First-principles data

| crystal | case | theory | remark | result |
|---|---|---|---|---|
| gas-phase reaction Pt(PF3)4 → Pt(PF3)3 + PF3 | - | a collision-limit estimate on PBE0-D3(BJ) | not checked against measurements | log10(k∞,max/s⁻¹) at 200 °C 7.0; log10(k∞,max/s⁻¹) at 300 °C 9.4; log10(k∞,max/s⁻¹) at 400 °C 11.0 |
| gas-phase reaction GaH2Me → GaH2 + Me | - | a collision-limit estimate on r2SCAN-D4//PBE0-D3(BJ) | not checked against measurements | log10(k∞,max/s⁻¹) at 200 °C -15.0; log10(k∞,max/s⁻¹) at 300 °C -9.3; log10(k∞,max/s⁻¹) at 400 °C -5.4 |
| gas-phase reaction Zr(SiH3)4 → Zr(SiH3)3 + SiH3 | - | a collision-limit estimate on PBE0-D3(BJ) | not checked against measurements | log10(k∞,max/s⁻¹) at 300 °C -2.1; log10(k∞,max/s⁻¹) at 400 °C 0.9 |
| gas-phase reaction Co(triaz)2 → Co(triaz) + triaz | triaz: 1,3-diisopropyltriazenido | a collision-limit estimate on ωB97M(2)//PBE0-D3(BJ) | not checked against measurements; a ground state's spin is unsure | log10(k∞,max/s⁻¹) at 200 °C -20.9; log10(k∞,max/s⁻¹) at 300 °C -13.7; log10(k∞,max/s⁻¹) at 400 °C -8.6 |
| gas-phase reaction ReCp(CO)2(NCMe) → ReCp(CO)2 + MeCN | NCMe: acetonitrile | a collision-limit estimate on PBE0-D3(BJ) | not checked against measurements | log10(k∞,max/s⁻¹) at 200 °C -2.4; log10(k∞,max/s⁻¹) at 300 °C 1.1 |
| gas-phase reaction Ca(OMe)2 → Ca(OMe) + OMe | - | a collision-limit estimate on ωB97M(2)//PBE0-D3(BJ) | not checked against measurements | log10(k∞,max/s⁻¹) at 200 °C -25.8; log10(k∞,max/s⁻¹) at 300 °C -18.3; log10(k∞,max/s⁻¹) at 400 °C -13.0 |
| gas-phase reaction GaMe2(GeH3) → GaMe2 + GeH3 | - | a collision-limit estimate on r2SCAN-D4//PBE0-D3(BJ) | not checked against measurements | log10(k∞,max/s⁻¹) at 200 °C -12.1; log10(k∞,max/s⁻¹) at 300 °C -7.0; log10(k∞,max/s⁻¹) at 400 °C -3.4 |
| gas-phase reaction W(CO)5(CNMe) → W(CO)5 + CNMe | CNMe: methyl isocyanide | a collision-limit estimate on ωB97M-V//PBE0-D3(BJ) | not checked against measurements | log10(k∞,max/s⁻¹) at 200 °C -4.6; log10(k∞,max/s⁻¹) at 300 °C -0.6; log10(k∞,max/s⁻¹) at 400 °C 2.1 |